First-principles data

Compound  Symmetry  Functional  Formation energy [eV/atom]
ordered Mg0.5Zn0.5O  R3m  SevenNet-l3i5 (machine-learned potential)  -2.02
PtFe5  P-3m1  DFT-PBEsol  0.12